Calculated properties

When C diffusion along the Σ7 (321)[-111] symmetric tilt grain boundary in bcc Mo is calculated with DFT-PBEsol (remark: the same calculation in r2SCAN missed its lab check), the relative stability of substitutional C (energy above the lowest-energy C state there) is 1.36 eV and the interstitial carbon energy relative to the most stable carbon state there is 0.00 eV.

When Cr interstitial migration in TiSi2 [Cmcm, No. 63] (setting with a shortest and b longest) is calculated with optB86b-vdW on r2SCAN geometries (remark: not checked against measurements), the activation energy for migration within the (010) plane is 3.29 eV, the E_m (3D), upper bound is 3.68 eV and the transition-state solution energy of Cr, highest saddle, vs. elemental bulk Cr is 5.11 eV.